| compound | space group | case | functional | remark | result |
|---|---|---|---|---|---|
| Si | - | point defect Ca(i), charge +1, spin 1/2, about C3v symmetry, nucleus: Si with 4 Si at 2.31 to 2.51 Å and 1 Ca at 2.55 Å, 2.55 Å from the atom with the most spin | PBEsol on HSE06 geometries | probably depends on the cell's size | net spin on the atom (in its Voronoi cell) 0.021 electrons |
| 4H-SiC | P63mc | Al on Si's site next to a vacancy of C, 4H polytype, charge 0, spin 1/2, on the hexagonal site of C and the quasi-cubic site of Si, about Cs symmetry, nucleus: Si with 3 C at 1.87 to 1.90 Å, 3.22 Å from the atom with the most spin, mean of 2 alike | PBEsol on HSE06 geometries | - | net spin on the atom (in its Voronoi cell) 0.095 electrons |
| zinc-blende InP | F-43m | vacancy of P, charge +2, spin 1/2, about C3v symmetry, nucleus: In with 3 P at 2.51 Å, 4.64 Å from the atom with the most spin | DD-PBE0 on HSE06 geometries | this charge is never the stable one | net spin on the atom (in its Voronoi cell) 0.138 electrons |
| ZnO | - | point defect P(O), charge 0, spin 1/2, about C1 symmetry, nucleus: P with 4 Zn at 2.26 to 2.29 Å, part of the defect and with the most spin | r²SCAN on HSE06 geometries | - | net spin on the atom (in its Voronoi cell) 0.501 electrons |
| alpha-quartz SiO2 | P3_221, #154 | nearest-neighbor C(Si)–H(i) pair, charge 0, spin 1/2, about C1 symmetry, nucleus: Si with 4 O at 1.61 to 1.65 Å, 2.66 Å from the atom with the most spin | DD-PBE0 on HSE06 geometries | this charge is never the stable one | net spin on the atom (in its Voronoi cell) 0.003 electrons |
| β-Si3N4 | - | point defect Fe(i), charge +2, spin 2, about Ci symmetry, nucleus: Si with 4 N at 1.70 to 1.77 Å, 2.84 Å from the atom with the most spin, mean of 2 alike | r²SCAN on HSE06 geometries | - | net spin on the atom (in its Voronoi cell) 0.000 electrons |
| wurtzite GaN | P63mc | interstitial Fe, charge +3, spin 5/2, about C3v symmetry, nucleus: Ga with 4 N at 1.88 to 2.06 Å and 1 Fe at 2.54 Å, 2.54 Å from the atom with the most spin, mean of 3 alike | r²SCAN on HSE06 geometries | - | net spin on the atom (in its Voronoi cell) -0.003 electrons |
| GaP | - | point defect V(Ga), charge -2, spin 1/2, about C3v symmetry, nucleus: P with 4 Ga at 2.36 to 2.39 Å, 3.83 Å from the atom with the most spin, mean of 3 alike | HSE | - | net spin on the atom (in its Voronoi cell) 0.041 electrons; net s spin on the atom (in its PAW sphere) 0.003 electrons; net p spin on the atom (in its PAW sphere) 0.024 electrons |
| GaAs | - | nearest-neighbor V(As)–H(i) pair, charge +1, spin 1/2, about Cs symmetry, nucleus: Ga with 1 H at 1.60 Å and 3 As at 2.45 to 2.46 Å, 3.94 Å from the atom with the most spin | HSE | this charge is never the stable one | net spin on the atom (in its Voronoi cell) 0.028 electrons; net s spin on the atom (in its PAW sphere) 0.025 electrons; net p spin on the atom (in its PAW sphere) 0.028 electrons; net d spin on the atom (in its PAW sphere) 0.002 electrons |
| monoclinic HfO2 | P21/c | Ti on Hf's site next to a vacancy of O, charge 0, spin 1, on the O site with 3 Hf at a mean 2.08 Å, about C1 symmetry, nucleus: Hf with 7 O at 2.05 to 2.25 Å, 6.19 Å from the atom with the most spin | DD-PBE0 on HSE06 geometries | - | net spin on the atom (in its Voronoi cell) 0.003 electrons |
| zinc-blende SiGe | F-43m, #216 | point defect H(i), an ordered alloy, charge 0, spin 1/2, about C3v symmetry, nucleus: Si with 4 Ge at 2.40 to 2.42 Å, 2.41 Å from the atom with the most spin, mean of 3 alike | r²SCAN on HSE06 geometries | this charge is never the stable one; probably depends on the cell's size; sensitive to the k-mesh | net spin on the atom (in its Voronoi cell) 0.017 electrons |
| sinoite (Si2N2O) | - | point defect Zn(Si), charge +1, spin 3/2, about C1 symmetry, nucleus: Si with 1 O at 1.61 Å and 3 N at 1.70 to 1.74 Å, 1.74 Å from the atom with the most spin, mean of 3 alike | r²SCAN on HSE06 geometries | not fully relaxed | net spin on the atom (in its Voronoi cell) -0.005 electrons |
| AlN | - | nearest-neighbor O(N)–V(Al) pair, charge +1, spin 3/2, about Cs symmetry, nucleus: Al with 4 N at 1.87 to 1.88 Å, 1.88 Å from the atom with the most spin, mean of 2 alike, the higher in isotropic coupling's size of 2 such | PBEsol on HSE06 geometries | a state with opposed spins is lower; the ground state is unsure | net spin on the atom (in its Voronoi cell) 0.003 electrons |
| ZrHfO4 | Pc, #7 | point defect Ga(Hf), polar orthorhombic phase, Hf and Zr in alternate (001) planes, charge 0, spin 1/2, about C1 symmetry, nucleus: Hf with 7 O at 2.02 to 2.36 Å, 2.36 Å from the atom with the most spin | r²SCAN on HSE06 geometries | a lower, rearranged state exists | net spin on the atom (in its Voronoi cell) -0.010 electrons |
| monoclinic ZrO2 | - | point defect Cl(O), charge 0, spin 1/2, on the O site with 3 Zr at a mean 2.09 Å, about C1 symmetry, nucleus: Zr with 7 O at 2.06 to 2.30 Å, 3.3 Å from the atom with the most spin | r²SCAN on HSE06 geometries | - | net spin on the atom (in its Voronoi cell) 0.023 electrons |
| ZnGaInO4 | P2/m, #10 | point defect Cr(Ga), Ga and Zn ordered in rows, charge +2, spin 1/2, about Cs symmetry, nucleus: Cr with 5 O at 1.63 to 2.15 Å, part of the defect and with the most spin | HSE | - | net spin on the atom (in its Voronoi cell) 1.037 electrons; net s spin on the atom (in its PAW sphere) 0.005 electrons; net p spin on the atom (in its PAW sphere) 0.005 electrons; net d spin on the atom (in its PAW sphere) 1.027 electrons |